According to PBEsol, the band of the scissor of BH2 bonded to two Ge (one mode per cell) at the reacting site after the step BH3(g) → BH2* + H* (at the two atoms of one dimer (bare Ge and bare Ge)) on bare Si(001)-2×1 (slab model with a cell area of 2.4 nm²) (remark: the product may have lower forms) has a harmonic vibrational frequency of 1017 cm⁻¹.